zirconium orthogermanate in I41/a, No. 88, germanium vacancy defect (VGe), under the most favorable growth conditions for the defect
functional: r2SCAN with HSE06 band edges
defect formation enthalpy with the Fermi energy at midgap: 4.10 eV

Cu3Al in Pmmn, (001) surface, ending in CuAl over 2 Cu
functional: r2SCAN meta-GGA
E_vac − EF: 4.5 eV

Cu2(PO4)F in C2/c, (001) surface, ending in half a plane of Cu over OF, 2 O, Cu, O, P, P, O, Cu, 2 O, OF, 2 Cu and OF
functional: r2SCAN meta-GGA
surface formation energy: 0.6 J m-2

Na2Li(NH2)3 in P42/m, interstitial Li
functional: r2SCAN with HSE06 band edges
trap level Et − Ev (0/+): 3.96 eV
trap depth Ec − Et (0/+): 0.03 eV

Ta3.75Cr1.25Si3 in I4/mcm, No. 140, statistically disordered mixed crystal
functional: r2SCAN meta-GGA
formation enthalpy: -0.5 eV per atom

Cu9BaGe4(101) surface in I4/mcm, No. 140, outermost layer Cu2Ge, subsurface Cu2Ge and Cu
functional: r2SCAN meta-GGA
E_vac − EF: 4.7 eV

Sr3Te2S in I4/mmm, No. 139, lithium on the strontium site (LiSr), site 2a: 0 0 0
functional: HSE06 hybrid DFT
remark: further charges may be stable
trap level Et − Ev (-/0): 0.04 eV
trap depth Ec − Et (-/0): 2.46 eV

wolframite-type gallium orthotantalate, tungsten on the tantalum site (WTa)
functional: HSE06 hybrid DFT
spectral width of the emission at T = 300 K (h⁺ capture, initial q = 0): 0.71 eV

AlPtSr2 in R3m, No. 160
functional: r2SCAN+rVV10
E_exfol: 43.4 meV/Å^2
E_exf per atom: 176 meV atom⁻¹
N(EF) of the monolayer: 1.07 per eV per atom
monolayer work function: 2.73 eV
layer height h from lowest to highest nucleus: 4.01 angstrom

Cu2SrSi(10-14) surface in R-3m, No. 166, outermost layer Cu, subsurface SrSi
functional: r2SCAN meta-GGA
surface formation energy: 1.0 J m-2

antiperovskite Ca3SnO in Pm-3m, neutral O vacancy, O-rich
functional: r2SCAN meta-GGA
total magnetic moment change ΔM: 0.0 Bohr magnetons

rhodium sesquioxide(II), carbon on the oxygen site (CO), 4c (0, 0.55, 0.25)
functional: r2SCAN with HSE06 band edges
remark: further charges may be stable
spectral width of the emission at T = 300 K (h⁺ capture, initial q = -1): 0.30 eV

GaCo5Mn4(001) surface in P4/mmm, No. 123, outermost layer a half-occupied layer of Ga, subsurface Co
functional: r2SCAN meta-GGA
out-of-plane displacement of outer gallium atoms (positive away from the slab centre): -0.17 angstrom

luzonite-type In0.25Ga0.75N, gallium vacancy defect (VGa), Δμ from equilibrium with the host's decomposition products
functional: r2SCAN with HSE06 band edges
remark: further charges may be stable
E_f(q = -3, EF = E_VBM): 11.60 eV

β-zinc(II) oxalate, nitrogen on the oxygen site (NO), Wyckoff position 4e at (0.2, 0.2, 0.82)
functional: r2SCAN with HSE06 band edges
remark: further charges may be stable
number of unpaired electrons in the 0 charge state: 1
number of unpaired electrons in the -1 charge state: 0.00

Ta2Sr3O8(001) surface in C2/c, No. 15, outermost layer a half-occupied layer of Sr, subsurface O
functional: r2SCAN meta-GGA
surface formation energy: 0.8 J m-2